DFT results

Formula; Symmetry; Case; Theory; Remark; Electron effective mass [m_0]
ordered Ge1.5Si1.5N4; R3, #146; uniaxially strained by +1.5% along [0001]; r2SCAN meta-GGA; -; 0.34
AgH4C2N3Se2; P21/c; -; r2SCAN+D3(BJ); -; 1.31
Si3H12AlN; R3m, #160; -; DFT-LDA; -; 1.04
Na2ThSb2; P-3m1; +2.25% shear strain between [1-100] and [11-20]; r2SCAN+SOC; doubtful; 0.67
Ta3V3N10; Amm2; -0.5% biaxial strain in the (001) plane; r2SCAN meta-GGA; doubtful; 0.81
BaHfAs2O8; C2/m; -; HSE06 hybrid DFT; doubtful: two programs disagree under PBEsol; 0.48
ordered In0.5Ga0.5BN2; P3m1, #156; -; TASK; -; 0.39
In2Al5Sb6As; R3m, #160; -; LAK; doubtful: the gap is so narrow that the bands may be inverted; 0.13
Bi2CN2O2; P63/mmc; -; SCAN; doubtful; 0.74
Cs2N3I; P4/mbm; -; DFT-LDA; doubtful; 0.68
ilmenite-type ZnSnO3; R-3; +1% uniaxial strain along [0001], other dimensions held; DFT-LDA; -; 0.18
LiS; P63/mmc; -; DFT-LDA; -; 0.48